Crystal, System, Functional, Remark, Result
a free-standing (001) film of 6 cation layers cut from tetragonal (P42/nmc) Hf0.5Zr0.5O2, "indexed on a 3.6 × 3.6 × 5.2 Å cell, Hf and Zr in alternate planes, with 2 H2O taken up on each face per 26 Å² cell", r2SCAN on r2SCAN+rVV10 geometries, the same calculation in r2SCAN+rVV10 missed its lab check; it may have no barrier to the lower form; only metastable, "surface formation energy (mean of both faces, relative to the crystal and free H2O at 0 K) -0.18 J/m²; E_ads per H₂O on the clean slab (negative if exothermic) -1.286 eV"
unsupported 6-cation-layer HfO₂ (001) slab cleaved from the monoclinic P21/c phase, "under +3% biaxial strain, clean surfaces", PBEsol on r2SCAN+rVV10 geometries, not checked against measurements, "surface formation energy (mean of both faces, relative to the equally strained crystal) 1.69 J/m²; relative energy (unstrained monoclinic P21/c bulk taken as zero) 569.5 meV per cation; bulk energy difference ΔE (equally strained parent crystal minus unstrained monoclinic P21/c) 77.4 meV per cation; magnitude of the vacuum-level step across the film 0.00 eV"
Pca2_1 ZrO₂ (111) slab in vacuum (5 cation layers), "biaxially strained by +3%, positive and negative faces capped with OH⁻ and H⁺ respectively, 1 of each per 49 Å² cell, polar axis [001]", one-shot HSE06 on r2SCAN+rVV10 orbitals and geometries, not checked against measurements, "surface formation energy (mean of both faces, relative to the equally strained crystal and free H2O at 0 K) 1.04 J/m²; energy relative to the bulk monoclinic (P21/c) phase without strain and free H2O at 0 K 437.5 meV per cation; bulk energy difference ΔE (equally strained parent crystal minus unstrained monoclinic P21/c) 122.0 meV per cation; E_ads per charge pair put on the faces of the bare film by taking up H₂O (negative if favourable) -1.394 eV"